compound; system; theory; remark; thermochemical threshold Eth(0 K) [eV]
dissociative electron attachment to gas-phase BrF4 yielding BrF3⁻ + F; -; PBE0-D3(BJ)//ωB97X-D3(BJ); not checked against measurements; -2.12
gas-phase dissociative ionization e⁻ + SnMe3(Me-amd) → SnMe3 + Me-amd⁺ (rearranged) + 2 e⁻; Me-amd: N,N'-dimethylacetamidinato; PBE0-D3(BJ)//ωB97X-D3(BJ); not checked against measurements; 11.19
the gas-phase ion-pair formation e⁻ + BH2(OH2) → BH(OH2)⁺ + H⁻ + e⁻; -; B2GP-PLYP-D3(BJ)//ωB97X-D3(BJ); "not checked against measurements; the neutral has a lower form"; 9.76
process e⁻ + HC3N → NCC + CH⁻ (dissociative attachment, gas phase); parent molecule: cyanoacetylene; CCSD(T)//ωB97X-D3(BJ); not checked against measurements; 7.96
reaction CO(OH)2(g) + e⁻ → H⁺(g) + HOCO2⁻(g) + e⁻; parent molecule: carbonic acid; CCSD(T)//ωB97X-D3(BJ); not checked against measurements; 14.61
gas-phase ion-pair formation e⁻ + Ga(NHMe)3 → Ga(NHMe)2⁻ + NHMe⁺ (rearranged) + e⁻; -; B2GP-PLYP-D3(BJ)//ωB97X-D3(BJ); not checked against measurements; 7.98
the gas-phase dissociative ionization e⁻ + AlF2I → AlFI + F⁺ + 2 e⁻; -; r2SCAN-D4//ωB97X-D3(BJ); not checked against measurements; 23.93
gas-phase reaction e + RhOCl2 → RhOCl + Cl⁺ + 2e; -; B2GP-PLYP-D3(BJ)//ωB97X-D3(BJ); not checked against measurements; 15.86
the gas-phase dissociative ionization e⁻ + TiHF3 → TiF3 + H⁺ + 2 e⁻; -; PBE0-D3(BJ)//ωB97X-D3(BJ); not checked against measurements; 15.90
gas-phase dissociative electron attachment e⁻ + CH2=CF → CF + CH2⁻; parent molecule: 1-fluorovinyl radical; PBE0-D3(BJ)//ωB97X-D3(BJ); not checked against measurements; 4.92
the gas-phase dissociative electron attachment e⁻ + Ga(OAc) → Ga + OAc⁻; -; ωB97M-V//ωB97X-D3(BJ); not checked against measurements; 1.52
gas-phase ion-pair process e⁻ + Ge(OH)3 → Ge(OH)2⁺ + OH⁻ + e⁻; -; ωB97M-V//ωB97X-D3(BJ); not checked against measurements; 10.00
gas-phase electron-impact dissociative ionization e + BClI → BCl⁺ + I + 2e; -; B2GP-PLYP-D3(BJ)//ωB97X-D3(BJ); not checked against measurements; 11.70
gas-phase dissociative ionization e⁻ + MgCl(SMe) → MgCl + SMe⁺ + 2 e⁻; -; B2GP-PLYP-D3(BJ)//ωB97X-D3(BJ); not checked against measurements; 12.24
gas-phase negative ion formation via e⁻ + CHF2CH2 → CHF2CH + H⁻; parent molecule: 2,2-difluoroethyl radical; r2SCAN-D4//ωB97X-D3(BJ); not checked against measurements; 3.93
gas-phase dissociative electron attachment e⁻ + SeHPh → SeH + Ph⁻; -; ωB97M-V//ωB97X-D3(BJ); not checked against measurements; 2.01
gas-phase electron-impact dissociative ionization e + HN3 → N2H⁺ + N + 2e; parent molecule: hydrazoic acid; CCSD(T)//ωB97X-D3(BJ); -; 12.44
the gas-phase dissociative electron attachment e⁻ + SnCl2 → SnCl⁻ + Cl; -; CCSD(T)//ωB97X-D3(BJ); not checked against measurements; 2.53
gas-phase dissociative ionization e⁻ + Zn(SMe)2 → Zn(SMe) + SMe⁺ + 2 e⁻; -; B2GP-PLYP-D3(BJ)//ωB97X-D3(BJ); not checked against measurements; 12.38
gas-phase dissociative ionization e⁻ + Hthd → (CH3)3CC(O)CHC(OH)C(CH2)(CH3)2 + H⁺ + 2 e⁻; parent molecule: 2,2,6,6-tetramethyl-3,5-heptanedione (enol); B2GP-PLYP-D3(BJ)//ωB97X-D3(BJ); this method's mean absolute error is over its lab check's limit; 17.83
the gas-phase dissociative ionization e⁻ + SnH3(SiMe3) → SnH3 + SiMe3⁺ + 2 e⁻; -; CCSD(T)//ωB97X-D3(BJ); not checked against measurements; 9.23
gas-phase dissociative electron attachment e⁻ + SiH2Et2 → SiH2Et⁻ + C2H5; -; ωB97M-V//ωB97X-D3(BJ); not checked against measurements; 2.42
gas-phase NH2⁺ formation via e⁻ + SeH(NH2) → SeH + NH2⁺ + 2e⁻; -; B2GP-PLYP-D3(BJ)//ωB97X-D3(BJ); not checked against measurements; 13.35
gas-phase reaction e + C2H3 → C2H2 + H⁺ + 2e; parent molecule: vinyl radical; PBE0-D3(BJ)//ωB97X-D3(BJ); not checked against measurements; 15.36
process e⁻ + Zr(NCO)4 → Zr(NCO)3⁻ + NCO (DEA, gas phase); -; r2SCAN-D4//ωB97X-D3(BJ); "not checked against measurements; a ground state's spin is unsure"; 3.68
gas-phase dissociative electron attachment e⁻ + LaH(vinyl)2 → La(vinyl)2 + H⁻; -; r2SCAN-D4//ωB97X-D3(BJ); not checked against measurements; 2.17
the gas-phase dissociative ionization e⁻ + TeBr(NH2) → Te(NH2)⁺ + Br + 2 e⁻; -; ωB97M-V//ωB97X-D3(BJ); "not checked against measurements; a ground state's spin is unsure"; 10.34
gas-phase dissociative ionization e⁻ + NEt3 → NEt2⁺ (rearranged) + C2H5 + 2 e⁻; parent molecule: triethylamine; r2SCAN-D4//ωB97X-D3(BJ); -; 7.97
gas-phase dissociative ionization e⁻ + Ni(CO)3(NCMe) → Ni(CO)2(NCMe) + CO⁺ + 2 e⁻; NCMe: acetonitrile; PBE0-D3(BJ)//ωB97X-D3(BJ); not checked against measurements; 15.03
the gas-phase dissociative ionization e⁻ + Zn(OSiMe3)2 → Zn(OSiMe3) + OSiMe3⁺ (rearranged) + 2 e⁻; -; r2SCAN-D4//ωB97X-D3(BJ); not checked against measurements; 10.39
gas-phase dissociative ionization e⁻ + Ti(NH2)(NMe2) → Ti(NMe2) + NH2⁺ + 2 e⁻; -; CCSD(T)//ωB97X-D3(BJ); "not checked against measurements; a structure keeps a stray imaginary mode; a ground state's spin is unsure"; 15.37
gas-phase electron-impact dissociative ionization e + NH2OH → HONH⁺ + H + 2e; parent molecule: hydroxylamine; B2GP-PLYP-D3(BJ)//ωB97X-D3(BJ); this method's mean absolute error is over its lab check's limit; 13.05